Zr6GeBi2 (P-62m) was studied in DFT-PBEsol, where its C33 equals 172.2 GPa, its C44 equals 62.69 GPa, its Poisson's ratio (Voigt–Reuss–Hill average) equals 0.297, its isotropic aggregate V_P equals 4.653 km s⁻¹, its isotropic aggregate V_S equals 2.500 km s⁻¹ and its θ_D from the mean sound velocity equals 296.4 K.
Y2Sc4Ge3O2 (I4/mmm) was studied in DFT-PBEsol, where its C33 equals 189.2 GPa, its C44 equals 57.15 GPa and its Poisson's ratio (Voigt–Reuss–Hill average) equals 0.233.